First-principles data

| Formula | Space group | Method | Remark | Formation energy from the elements [eV per atom] |
|---|---|---|---|---|
| TiSiO4 | F-43m | mBEEF | - | -3.20 |
| La2 Si1 Zn1 | Amm2 | BEEF-vdW | - | -0.52 |
| Al3 Co1 Ni1 Pt1 Zr3 | P$\bar{6}$ | SCAN+rVV10 | doubtful: it includes the strain energy of another functional's geometry | -0.90 |
| S1 Se2 Te1 Ti2 | P3m1 | rVV10 | - | -1.07 |
| Br2 Ca4 P1 Sb1 | P2/m | r2SCAN+SOC | - | -1.73 |
| Be3 Se1 Te3 Zn1 | Pm | MACE-MPA-0 (machine-learned potential) | - | -0.46 |
| LaRuAsO | P4/nmm | LDA | - | -2.07 |
| C1 N5 Ta5 V1 | P3m1 | r2SCAN+SOC | - | -1.13 |